Calculated properties

We ran GGA-PBEsol on interstitial C at the asymmetric 31° grain boundary (-5 -3 4)/(-3 2 1) in θ-CuAl2 (site ranked 50 of 95 from the most stable by a learned potential, 0.91 solute atoms per nm²) (remark: not checked against measurements) and found that its segregation energy E_seg referenced to the lowest-energy site in bulk CuAl2 (negative = favorable) is 0.27 eV.